Simulation summary

Q: What does r2SCAN molecular dynamics give for the recoil ejection of I from the surface of H-terminated Si(100)-(2×1) (initially one H per dimer atom) with 3.4 H atoms per nm² replaced by I (4.355 eV primary knock-on atom I in the topmost position, 1 I–Si bond to the slab, directed along the normal toward vacuum, 1.18 nm² cell, 0 K, one simulation)?
A: The local magnetic moment in the atomic spheres of the I at 20.59 fs is 0.00 μB, the local magnetic moment in the atomic spheres of the I at 42.59 fs is 0.00 μB, the local magnetic moment in the atomic spheres of the I at 71.19 fs is 0.00 μB, the local magnetic moment in the atomic spheres of the I at 106.39 fs is 0.00 μB and the local magnetic moment in the atomic spheres of the I at 152.59 fs is 0.40 μB.